Calculated properties

Ba3BiO in Pm-3m, (111) biaxial strain, ε = +2%; MN12-SX; calculated band gap Eg 0.0 eV
Cr6Al2O in P-3m1; HSE; calculated band gap Eg 0.0 eV